DFT results

## Sc₄AsP₃ (space group No. 65)
r²SCAN results
absorption cross section per particle volume (C_abs/V) for a small sphere immersed in water, 400 to 700 nm: 13 μm²/μm³
absorption cross section per particle volume (C_abs/V) for a small sphere immersed in water, 700 to 1350 nm: 3.9 μm²/μm³

## SrCr₂P₂ (space group No. 139)
r²SCAN results
absorption cross section per particle volume (C_abs/V) for a small sphere immersed in water, 400 to 700 nm: 17 μm²/μm³
absorption cross section per particle volume (C_abs/V) for a small sphere immersed in water, 700 to 1350 nm: 11 μm²/μm³

## Fe₄Rh (space group No. 139)
r²SCAN results
absorption cross section per particle volume (C_abs/V) for a small sphere immersed in water, 400 to 700 nm: 12 μm²/μm³
absorption cross section per particle volume (C_abs/V) for a small sphere immersed in water, 700 to 1350 nm: 5.4 μm²/μm³

## BaAu₄Bi₄ (space group No. 137)
r²SCAN+rVV10 results
absorption cross section per particle volume (C_abs/V) for a small sphere immersed in water, 400 to 700 nm: 12 μm²/μm³
absorption cross section per particle volume (C_abs/V) for a small sphere immersed in water, 700 to 1350 nm: 3.9 μm²/μm³